Calculated properties

Calculations on a Ga atom (bonded to 4 O; 3.82 Å from the defect) at an O vacancy (charge 0; the missing O was bonded to 3 Ga; nearest metals Ga at 1.5 Å, Ga at 1.5 Å, Ga at 3.4 Å, Ga at 3.7 Å and Ga at 3.7 Å) in In-Ga-O in the amorphous phase (In:Ga at. ratio 1:5) with r2SCAN meta-GGA (remark: such values missed their lab check; a learned potential made the glass; includes a lasting rearrangement of the glass) yield a C_Q (e²qQ/h) of ⁷¹Ga of 23.1 MHz and an electric-field-gradient (EFG) asymmetry η of 0.77.